Calculations on monoclinic Ag<sub>3</sub>NiCl<sub>8</sub> (C2/m, #12) with HSE yield a calculated direct band gap of 1.11 eV.
With r²SCAN, we obtain for CaAg2GeS4 (I222) a calculated direct band gap of 0.91 eV.
With HSE, we obtain for orthorhombic CaSbO<sub>2</sub>I (Cmcm, #63) a calculated direct band gap of 4.06 eV, a calculated E<sub>g</sub>^SOC of 3.50 eV and a calculated direct band gap with SOC of 4.00 eV.
With r2SCAN+rVV10, we obtain for tetragonal NaGaThCl<sub>6</sub> (P4<sub>2</sub>nm, #102) a calculated direct band gap of 3.71 eV and a calculated E<sub>g</sub>^SOC of 3.59 eV.
Calculations on rhombohedral BiMg<sub>2</sub>GaO<sub>6</sub> (R3, #146) with HSE yield a calculated direct band gap of 2.81 eV, a calculated E<sub>g</sub>^SOC of 2.73 eV and a calculated direct band gap with SOC of 2.83 eV.
With r2SCAN+rVV10, we obtain for triclinic C<sub>15</sub>H<sub>12</sub>N<sub>2</sub>O<sub>2</sub> (P-1, #2) a calculated direct band gap of 2.97 eV.
With r²SCAN, we obtain for monoclinic Ca<sub>2</sub>InGaF<sub>8</sub> (P2/m, #10) a calculated direct band gap of 3.04 eV.
Calculations on monoclinic YbBiO<sub>4</sub> (P2/c, #13) with HSE yield a calculated direct band gap of 1.98 eV.
Calculations on C14H12ClN3OS (P-1) with HSE yield a calculated direct band gap of 3.39 eV and a calculated E<sub>g</sub>^SOC of 3.34 eV.
Calculations on orthorhombic La<sub>2</sub>CuScS<sub>5</sub> (Pnma, #62) with HSE yield a calculated direct band gap of 1.35 eV and a calculated E<sub>g</sub>^SOC of 1.35 eV.
With HSE, we obtain for TlPdRhF6 (P312) a calculated direct band gap of 3.19 eV.
With HSE, we obtain for tetragonal Rb<sub>2</sub>KTaSe<sub>4</sub> (I-42m, #121) a calculated direct band gap of 2.88 eV, a calculated E<sub>g</sub>^SOC of 2.80 eV and a calculated direct band gap with SOC of 2.80 eV.